Computed values

At the r²SCAN level, B2 RuGa [Pm-3m, #221] shows a shear modulus G of 104 GPa and a Young's modulus of elasticity of 270 GPa.
According to r²SCAN, Rb2SnAs2 [Ibam] has a shear modulus G of 8 GPa and a Young's modulus of elasticity of 21 GPa.
At the r2SCAN+rVV10 level, monoclinic In3AsS3 [Cm, #8] shows a shear modulus G of 15 GPa and a Young's modulus of elasticity of 39 GPa.
At the r²SCAN level, A15 Mo3Ge [Pm-3n] shows a shear modulus G of 128 GPa and a Young's modulus of elasticity of 329 GPa.
At the r2SCAN+D4 level, trigonal As2Te [P-3m1, #164] shows a shear modulus G of 25 GPa and a Young's modulus of elasticity of 62 GPa.
At the r2SCAN+U level, trigonal HfVBr6 [P-31m, #162] shows a shear modulus G of 4 GPa and a Young's modulus of elasticity of 11 GPa.
At the r2SCAN+rVV10 level, black phosphorus [Cmce, #64] shows a shear modulus G of 22 GPa and a Young's modulus of elasticity of 55 GPa. In the lab, it shows a Young's modulus of 46 GPa (black phosphorus, suspended few-layer flakes 4-30 nm thick, in high vacuum, AFM nanoindentation). In the lab, P (white, I-43m) shows a shear modulus of 1.77 GPa.
At the r²SCAN level, LuMoC2 [R-3m] shows a shear modulus G of 177 GPa and a Young's modulus of elasticity of 426 GPa.